Within HSE06, S_Te in As2MgPd7Te2 (#139) (1/4 substitution) (remark: doubtful: it includes the strain energy of another functional's geometry) is found to have a substitution energy of 1.0 eV.
Within r²SCAN, Te_Ca in dicalcium cuprate (#71) (1/10 substitution) (remark: doubtful: two programs disagree under PBEsol) is found to have a substitution energy of 6.5 eV.
Cl substituting for Se in Cd3S2Se (Fdd2) (1 in 4) was studied in SevenNet-0 (machine-learned potential), where its substitution energy equals -0.6 eV.
Co_Ti in HfGa2-type Al2Ti (1/8 substitution) was studied in PBEsol, where its substitution energy equals 1.1 eV.
Zn_Ga in AuGaZr6 (#200) (1/4 substitution) was studied in HSE06, where its substitution energy equals 1.0 eV.
Mo_Ti in ecandrewsite (zinc metatitanate) (1/8 substitution) was studied in PBEsol, where its substitution energy equals 4.7 eV.
Cd_Ga (next to 3 As and 1 Te) in As3Ga5Te3 (#25) (1/15 substitution) was studied in PBEsol, where its substitution energy equals 0.4 eV.
C_N (next to 4 Ga) in ordered Ga0.8Al0.2N (#44) (1/25 substitution) was studied in PBEsol+D3 (remark: doubtful: it includes the strain energy of another functional's geometry), where its substitution energy equals 4.3 eV.
Cu_Zn (site 1 of 2) in ordered Cd0.4Zn0.6O (#44) (1/9 substitution) was studied in MACE-MPA-0 (machine-learned potential), where its substitution energy equals 2.3 eV.
Within SG4, N substituting for C (site 2 of 4) in Hf5Ti2C7 (C2/m) (1 in 21) (remark: doubtful: it includes the strain energy of another functional's geometry) is found to have a substitution energy of -2.4 eV.
Hf substituting for Ta (site 3 of 3) in Ta5Mo (C2/m) (1 in 20) was studied in SevenNet-0 (machine-learned potential), where its substitution energy equals 0.4 eV.
Within r2SCAN+rVV10, Mo substituting for Ta in TaCoSi (F-43m) (1 in 8) is found to have a substitution energy of 1.6 eV.